Simulation summary

Calculations on a phosphorus–germanium defect pair (P(Si)–Ge(Si)) in alpha-quartz SiO2 [P3221] (charge 0, spin 1/2, about C1 symmetry, nucleus: O with 1 P at 1.49 Å and 1 Ge at 2.12 Å, 2.12 Å from the atom with the most spin) with r²SCAN on HSE06 geometries (remark: this charge is never the stable one) yield a quadrupole coupling eQVzz/h of ¹⁷O of -4.95 MHz and a net spin on the atom (in its Voronoi cell) of 0.151 electrons.

Calculations on an O atom (bonded to 2 Ga and 2 Zn; 2.83 Å from the defect) at an O vacancy holding two H (charge 0; as two H on metals; the missing O was bonded to 2 Ga and 1 Zn; nearest metals Zn at 1.7 Å, Ga at 2.0 Å, Ga at 2.7 Å, Zn at 2.8 Å and Zn at 3.5 Å) in amorphous InGaZnO4 with a low mass density of 5.24 g cm⁻³ with r2SCAN (remark: such values missed their lab check; a learned potential made the glass; includes a lasting rearrangement of the glass) yield a quadrupole coupling C_Q of ¹⁷O of 2.45 MHz and a field-gradient asymmetry η of 0.46.

Calculations on the reaction CH2C(C)CH2O* → CH2C(C)CHO* + H* on Ru(10-15) with r²SCAN+rVV10//rev-vdW-DF2 (remark: the same calculation in rev-vdW-DF2 missed its lab check) yield an activation barrier from the adsorbed reactant of 0.73 eV.

Calculations on a free-standing (011) film of 7 cation layers cut from polar orthorhombic (Pca21) HfO2 (polar axis c, bare) with HSE06 on r²SCAN+rVV10 geometries (remark: not checked against measurements) yield an energy of the crystal that it was cut from relative to the bulk monoclinic (P21/c) phase of 72.4 meV per cation.

With PBEsol on HSE06 geometries, we obtain for a vacancy–gallium defect pair (V(Si)–Ga(Si)) in diamond cubic Si (charge 0, spin 1/2, about Cs symmetry, nucleus: Si with 4 Si at 2.35 to 2.37 Å, 5.95 Å from the atom with the most spin, mean of 2 alike) a net spin on the atom (in its Voronoi cell) of 0.024 electrons.